crystal, system, functional, remark, result
bare Cu(100), "reaction RuO4 → RuO3* + O*, 1.01 nm² cell", optB88-vdW//r2SCAN+rVV10, r2SCAN+rVV10 missed its lab check on barriers; a higher saddle may lie on the way; the path was followed in a higher electronic state, activation barrier from the adsorbed state 0.30 eV; transition-state energy referenced to the reactants at infinite separation -2.46 eV
"β-Si3N4(0001) with 6.0 OH and 6.0 NH per nm², carrying the product of O-H* + Mo(PhEt)2 → O-Mo(PhEt)(PhEt·H)*", "reaction Mo(PhEt)(PhEt·H)* + H2 → Mo(PhEt·H)(H2)* + PhEt (with the co-reactant's H-H bond parted), 1.50 nm² surface unit cell", r2SCAN+rVV10, "not checked against measurements; a lower path may exist; from a constrained structure, not a true saddle; the products lie above the transition state; the reference surface relaxed to a lower form; the slab has a lower form; the surface rearranged as it relaxed", activation barrier from the adsorbed state 1.18 eV; transition-state energy referenced to the reactants at infinite separation 1.11 eV
"Si(100)-(2×1), with one H on each dimer atom, carrying the product of Si-H* + MoO2Cl2 → Si-MoO2Cl* + HCl (with one of its O inserted into a bond of the surface)", "reaction MoOCl(μ-O)* + H2 → MoHO(μ-O)* + HCl, 1.18 nm² surface unit cell", rev-vdW-DF2//r2SCAN+rVV10, not checked against measurements; a barrierless path may exist; a lower path may exist; a spin crossing wasn't calculated; the precursor's own reaction is doubtful, activation barrier from the adsorbed state 1.38 eV
"amorphous Ta2O5 with 4.7 OH per nm², carrying the product of O-H* + MoOCl4 → O-MoOCl3* + HCl", "reaction MoOCl3* + H2 → MoHOCl2* + HCl, 1.27 nm² surface unit cell", rev-vdW-DF2//r2SCAN+rVV10, not checked against measurements; a lower path may exist; one patch of a glass that a learned potential made; the precursor's own reaction is doubtful; the slab has a lower form, activation barrier from the adsorbed state 1.01 eV; transition-state energy referenced to the reactants at infinite separation 0.93 eV